SiCl2OH on Si-terminated Mo5Si3(110) by rev-vdW-DF2 -> nearest-neighbour O_ads–Mo_surf distance 2.26 angstrom, nearest-neighbour Si_ads–Mo_surf distance 2.48 angstrom, d_O–H of the adsorbed species 0.98 angstrom, d_O–Si of the adsorbed species 1.71 angstrom, d_Si–Cl of the adsorbed species 2.10 angstrom
CH3OH adsorbed on Mo(110) already carrying 5.3 Cl adatoms per square nanometre, surface cell area 1.12 nm² by rev-vdW-DF2 -> nearest-neighbour O_ads–Mo_surf distance 2.24 angstrom, d_C–H of the adsorbed species 1.10 angstrom, d_C–O of the adsorbed species 1.44 angstrom, d_O–H of the adsorbed species 0.99 angstrom